r²SCAN+U predicts that CoFeO3 (No. 62) has an E_f of -1.4 eV atom⁻¹.